Calculations on Ti4CuGaN2 (P-6m2) with PET-OMat-S (machine-learned potential) yield a bulk modulus B0 of 146 GPa. Calculations on HfSnO3 (R3m) with BLYP yield a bulk modulus B0 of 111 GPa. Calculations on ordered Ba2Si0.5Ge0.5 (R-3m) with DFT (r2SCAN) yield a bulk modulus B0 of 22 GPa. Calculations on Mo2Ti (Cmcm) with PET-OMAD-S (machine-learned potential) yield a bulk modulus B0 of 190 GPa. With hybrid DFT (HSE06), we obtain for EuRhGa (P4/nmm) a bulk modulus B0 of 44 GPa. With DFT (PBEsol), we obtain for PtS (P42/mmc) a bulk modulus B0 of 149 GPa. With DFT (PBEsol), we obtain for ordered GaP0.2As0.8 (I-4) a bulk modulus B0 of 72 GPa. With SevenNet-0 (machine-learned potential), we obtain for AgMgCsTe2 (Cmme) a bulk modulus B0 of 11 GPa. Calculations on ordered GaP0.2Sb0.8 (R3m) with DFT (PBEsol) yield a bulk modulus B0 of 56 GPa. Calculations on Ca4Cl5F3 (Pm) with PET-MAD-S 1.6 (machine-learned potential) yield a bulk modulus B0 of 32 GPa. With PET-OMat-S (machine-learned potential), we obtain for V6AlGe (Amm2) a bulk modulus B0 of 163 GPa. With DFT (PBEsol), we obtain for ordered Zn0.75Cd0.25S0.25Se0.25Te0.5 (Cm) a bulk modulus B0 of 56 GPa. Calculations on Ti3Nb2AlRu6 (C2/m) with PET-OMat-S (machine-learned potential) yield a bulk modulus B0 of 212 GPa. With DFT (PBEsol), we obtain for RhCaO6I (P312) a bulk modulus B0 of 108 GPa. Calculations on CuCd2Ti6 (Fmmm) with MACE-MPA-0 (machine-learned potential) yield a bulk modulus B0 of 106 GPa. With hybrid DFT (HSE06), we obtain for Al2MgSe4 (I-4) a bulk modulus B0 of 36 GPa. With DFT (r2SCAN), we obtain for PdTiGeSi (Pmn21) a bulk modulus B0 of 132 GPa. Calculations on YZr2Au (P4mm) with DFT (PBEsol) yield a bulk modulus B0 of 87 GPa. Calculations on InSrCsI6 (P312) with PET-MAD-S 1.6 (machine-learned potential) yield a bulk modulus B0 of 9 GPa. With DFT (PBEsol), we obtain for Hf3TiC2N2 (P4mm) a bulk modulus B0 of 263 GPa. Calculations on Ga2In2LuN5 (Imm2) with PET-MAD-S 1.6+D3(BJ) (machine-learned potential) yield a bulk modulus B0 of 154 GPa. Calculations on Ta2NbGa2 (P4/mbm) with DFT (r2SCAN) yield a bulk modulus B0 of 193 GPa. Calculations on ordered Ba0.5Sr0.5Ga2O4 (P-31m) with DFT (PBEsol) yield a bulk modulus B0 of 99 GPa. With DFT (PBEsol), we obtain for NbTiGe (I4/mmm) a bulk modulus B0 of 155 GPa.